Calculated properties

Compound, Space group, Case, Theory, Remark, Result
amorphous Ta₂O₅ surface with an OH density of 4.7 nm⁻², -, "reaction O-H* + SiMe3(NMe2) → O-SiMe3* + HNMe2 (SiMe3(NMe2) = (dimethylamino)trimethylsilane), 1.27 nm² supercell, gas pressure 10 Pa", transition-state theory on optB88-vdW//r2SCAN+rVV10, not checked against measurements; one patch of a glass that a learned potential made; the slab has a lower form; with estimated vibrations, Arrhenius activation energy for desorption of the gaseous product at 250 °C 0.39 eV; common logarithm of k_des in s⁻¹ for the volatile product at 250 °C 11.4
"SiH3(NEt2) adsorbed on Si(100)-(2×1), with one OH and one H on each dimer, and every OH on the same side of the row", -, "coverage 0.85 per nm², intact", HSE06-D3//r2SCAN+rVV10, not checked against measurements, E_ads (negative for stable adsorption) -0.70 eV
the gas-phase dissociative ionization e⁻ + P(SH)2 → P(SH) + SH⁺ + 2 e⁻, -, -, CCSD(T)//ωB97X-D3(BJ), not checked against measurements; a ground state's spin is unsure, thermochemical threshold E_th(0 K) 13.03 eV
CHNC(CH₃)NC* + O* → CNC(CH₃)NC* + OH* on Ni(111), -, -, RPBE//rev-vdW-DF2, -, "E_TS − E_IS, with the reactants adsorbed separately as the initial state 0.91 eV"
cyclo[C(CHCH)CHCHCHCHCH]* + * → cyclo[C(CHCH)CCHCHCHCH]* + H* over Mo(321), -, -, rev-vdW-DF2, this method missed its lab check, activation barrier relative to the adsorbed reactant 0.78 eV
the reaction CH3NC(CH3)NCH* → CH3NC(CH3)NC* + H* on Ir(111), -, -, r2SCAN+rVV10//rev-vdW-DF2, not checked against measurements, "surface reaction energy ΔE, each adsorbate in its own cell -0.14 eV"
aluminum, #225, "Si randomly substituted for Al, defect-to-lattice-site ratio 5.8:100", PBEsol, -, closest Si···Si contact 2.91 Å; minimum Si–Al nearest-neighbor distance 2.74 Å; closest Al···Al contact 2.75 Å
gaseous Hnacnac, -, "name: N,N'-dimethyl-2,4-pentanediimine (enamine)", r2SCAN-D4//ωB97X-D3(BJ), this method's mean absolute error is over its lab check's limit, vertical ionisation energy (VIE) 6.89 eV
amorphous oxide of In and Ga in the atomic ratio 1:2, -, "O atom (neighbours Ga at 1.88 Å (which has 5 O), Ga at 1.91 Å (5 O), In at 2.02 Å (5 O); 2.51 Å from the defect) at an O vacancy holding one H (charge -1; as H on metal; the missing O was bonded to 2 In and 2 Ga; nearest metals Ga at 1.9 Å, Ga at 2.4 Å, In at 2.5 Å, In at 2.6 Å and In at 2.7 Å)", HSE06 on r2SCAN geometries, "such values missed their lab check; a learned potential made the glass; metals trap two of the electrons, and in HSE06 such forms are almost never as stable as charge +1", oxygen-17 quadrupolar coupling C_Q 5.90 MHz; EFG asymmetry parameter η 0.07
the reaction BCl3* → BCl2* + Cl* on Cu(111), -, -, non-spin-polarized r2SCAN+rVV10//rev-vdW-DF2 in VASP, the same calculation in rev-vdW-DF2 missed its lab check; these minima needn't be the lowest, "E_a,fwd (from the adjacent pre-TS minimum) 0.171 eV; reverse E_a from the product-side minimum next to the TS 0.439 eV"
Ga-doped wurtzite AlN with Ga on 16.7% of cation sites, -, "unstressed single-domain crystal, disorder represented by a single Al₄₀Ga₈N₄₈ quasirandom cell", r2SCAN, not checked against measurements, elastic stiffness C11 399 GPa; elastic stiffness C12 137 GPa; elastic stiffness C13 102 GPa; elastic stiffness C33 393 GPa; elastic stiffness C44 117 GPa
aqueous oxidation of the Si-H bond of Si(SiH3)2F-H (a cluster model of silicon) by H2O2 with HF, -, "+3 explicit H2O, [preassociated etchant] = 1 M, one-step oxidation", DLPNO-CCSD(T)/CBS//B3LYP-D4 plus ωB97M-V/SMD solvation, this method missed its lab check, Gibbs free energy barrier at 25 °C (largest rise from the reactants or any preceding minimum) 107.0 kJ/mol; log10 of the reaction rate per bond in 1/s from the Eyring equation at 25 °C with the preassociated etchant complex at 1 M -6.0
β-Si₃N₄(0001) surface with 6.0 NH₂/nm² and 6.0 NH/nm², -, "reaction N-WCl4* + NH3 → N-WCl3(NH2)* + HCl (co-reactant's ligand exchange; following N-H* + WCl5 → N-WCl4* + HCl; the grafted W is bonded to one N of the surface; one surface proton has also moved), A = 1.50 nm² per surface cell", transition-state theory on HSE06-D3(BJ)//r2SCAN+rVV10, r2SCAN+rVV10 missed its lab check on barriers; the products lie above the transition state, "log10(rate/s⁻¹) per free site from the gas at 1 Torr, 200 °C -1.7; log10(rate/s⁻¹) per free site from the gas at 1 Torr, 300 °C -1.1; log10(rate/s⁻¹) per free site from the gas at 1 Torr, 400 °C -0.7; common logarithm of the rate constant in s⁻¹ for the adsorbed reactant to cross the barrier at 100 °C -3.1; common logarithm of the rate constant in s⁻¹ for the adsorbed reactant to cross the barrier at 200 °C 0.1; common logarithm of the rate constant in s⁻¹ for the adsorbed reactant to cross the barrier at 300 °C 2.2"
CO overlayer on δ-Ni₂Si(100) with Ni termination (Miller indices for b < a < c), -, in-plane cell area 1.05 nm², rev-vdW-DF2, "at best metastable in rev-vdW-DF2; a forced packing, past saturation", "work function Φ at 15.3 nm⁻² 5.90 eV; adsorbate Bader charge, averaged over the adlayer, at 15.3 adsorbates/nm² -0.30 e"
ferroelectric LiTaO3, R3c, In on Ta's site, DD-RSH-CAM, -, "r_min(In–O), charge state q = +4 1.98 Å; distance of the In atom from the lattice site, charge +4 0.53 Å; r_min(In–O), charge state q = +3 2.00 Å; distance of the In atom from the lattice site, charge +3 0.40 Å; r_min(In–O), charge state q = -1 2.07 Å; distance of the In atom from the lattice site, charge -1 0.13 Å"
platinum, #225, "unsupported nanowire of diameter 0.98 nm with its axis along [110], made, 14 atoms per unit cell", PBEsol, not checked against measurements, energy per atom relative to the bulk crystal at 0 K 0.822 eV atom⁻¹; excess energy per unit nominal surface area at 0 K 2.15 J m-2
POCl₃ adsorbed on α-cristobalite SiO₂(101) with 4.9 × 10¹⁴ single silanols per cm², -, molecularly adsorbed at 0.61 per nm², r2SCAN+rVV10, -, surface deformation energy 0.22 eV; adsorbate strain energy (distortion/interaction analysis) 0.03 eV; adsorbate-surface interaction energy E_int at the adsorbed geometry -0.92 eV; nonlocal dispersion component of E_ads -0.26 eV; adsorption ΔZPE 0.02 eV; highest harmonic wavenumber of the adsorbate 1257 cm^-1
monoclinic (P21/c) ZrO2 with La on 6.25% of the cation sites and F on 3.12% of the anion sites, -, "stress-free, one quasi-random Zr30La2O62F2 cell", HSE06, not checked against measurements, mean optical dielectric constant 4.42
bare Ru(0001), -, "reaction HfCp(NMe2)3 → C11H22HfN3* + H* (by C-H scission; HfCp(NMe2)3 = (cyclopentadienyl)tris(dimethylamido)hafnium) at a full inhibitor layer of 1,3-dimethylimidazol-2-ylidene (bound by IMe → C5H7N2* + ½ H2; 3.8 per nm²), 1.57 nm² cell, gas at 10 Pa", transition-state theory on rev-vdW-DF2//r2SCAN+rVV10, "not checked against measurements; from a constrained structure, not a true saddle; the final products' energy is unknown; with estimated vibrations", "log10 of the net rate per site in s⁻¹ at 150 °C, ignoring competing reactions -45.2; log10 of the net rate per site in s⁻¹ at 250 °C, ignoring competing reactions -37.9; log10 of the net rate per site in s⁻¹ at 350 °C, ignoring competing reactions -32.9"
amorphous indium gallium zinc oxide with an atomic ratio of In:Ga:Zn = 1:3:6, -, "Ga atom (bonded to 4 O; 3.75 Å from the defect) at an O vacancy (charge +2; the missing O was bonded to 2 In, 1 Ga and 1 Zn; nearest metals In at 2.0 Å, Zn at 2.2 Å, Ga at 2.3 Å, In at 2.7 Å and Zn at 3.3 Å)", r2SCAN, "not checked against measurements; a learned potential made the glass; includes a lasting rearrangement of the glass; without the cell's charged background, about 0.2 eV higher per unit of positive charge; with the core hole its sign may differ", "Ga 1s BE shift (initial state only) vs. mean Ga BE of the defect-free film -0.09 eV; Ga 1s BE shift (initial state only, same atom, defective minus pristine) 0.34 eV"
oxygen vacancy in amorphous indium–zinc oxide (In:Zn atomic ratio 1:5), -, "E_F at the CBM, referenced to ½O₂", HISS, a learned potential made the glass; not checked against measurements, "sample-to-sample σ of the lowest-site formation energy plus long-range migration barrier, q = +2 0.29 eV"
oxygen vacancy (V_O) close to the interface between amorphous HfO₂ and amorphous InGa₃Zn₂O₈, -, "site with 1 Ga, 1 Hf and 1 Zn neighbors in amorphous InGa₃Zn₂O₈, 0.7 Å away from interface 1", TASK, one site in one model; one charge is only metastable; the glass itself may hold the carrier; a nearby site is lower; a lower state of another sort isn't counted; includes a wider rearrangement of the stack; not converged with the cell's size; a lower structure may be missing; the same calculation in HSE06 missed its lab check, "ε(+2/+1) − E_VBM, a-InGa₃Zn₂O₈ 3.13 eV"
F_O in a-InGaZnO₄, -, "E_F = E_C, μ = ½E(F₂) and ½E(O₂), site with original d(O–Ga) = 1.86 Å, d(O–Zn) = 1.97 Å, d(O–In) = 2.21 Å", HSE06 (relaxed in HSE06), a learned potential made the glass; not checked against measurements; one site in one model, energy of formation for charge state +1 -0.62 eV
gas-phase DEA channel BCl₃(py) + e⁻ → Cl⁻ + BCl₂(py), -, py: pyridine, B2GP-PLYP-D3(BJ)//ωB97X-D3(BJ), not checked against measurements, thermochemical threshold E_th(0 K) 0.28 eV